Simulation summary

In2Al5P3As4 (R3m), -4.5% uniaxial strain along [0001]
functional: r2SCAN+D4
mean atomic volume: 22.5 Å³ per atom

orthorhombic Au2Na2Se3S (#38)
functional: HSE06
mean atomic volume: 24.3 Å³ per atom